1. ScAlInGaO6 (#146): DFT (PBE) (remark: doubtful: it includes the strain energy of another functional's geometry) excess enthalpy over a mechanical mixture of R3 Sc2InGaO6 and R3 Al2InGaO6 -3.398 meV atom⁻¹